First-principles data

## InGaZnO4 (amorphous, low density, 5.24 g/cm³), O atom (of a hydroxyl; neighbours In at 2.13 Å (which has 5 O), In at 2.19 Å (6 O); H at 0.987 Å; 0.99 Å from the defect) at interstitial H (charge +1; as a hydroxyl; nearest metals In at 2.6 Å, In at 2.6 Å, In at 2.9 Å, Ga at 3.1 Å and In at 3.1 Å)
LAK on r2SCAN geometries results
remark: such values missed their lab check; a learned potential made the glass
¹⁷O QCC (C_Q): 6.39 MHz
EFG asymmetry parameter η: 0.69